Calculations on ThCoRuB2 (C2/c) with r2SCAN yield a bulk modulus B0 of 197 GPa.
With r2SCAN+U, we obtain for Rb3CoFe3O8 (P1, #1) a crystallographic density Dx of 3.83 g/cm3.
Calculations on Mn(HPO4)(OH) (Cc) with r2SCAN+U+rVV10 yield an enthalpy of formation of -1.92 eV/atom.
With HSEsol, we obtain for BaTe3 (P-421m) a calculated min. direct gap of 1.55 eV, a crystallographic density Dx of 6.37 g/cm3 and an energy above the lowest-energy combination of other phases of -8 meV per atom.
Calculations on BaLu2ZnO5 (Pmmn, #59) with r2SCAN yield a calculated band gap of 3.10 eV.
Calculations on NbReO5Cl2 (P1, #1) with r2SCAN+rVV10 yield a volume per atom of 20.3 Å3/atom.
With r2SCAN+U, we obtain for Cs2V4O11 (C2/m) (no spin) a volume per atom of 26.2 Å3/atom.
Calculations on TiVO4 (C2221, #20) with r2SCAN+U yield a calculated band gap of 0.14 eV.